DFT results

formula & space group & functional & logarithmic average phonon frequency ω$_{log}$ [meV] & product λ⟨ω²⟩ of EPC constant and mean square phonon frequency [meV²] \\
\hline
RhPb & P6$_3$/mmc & PBEsol & 8.3 & 40 \\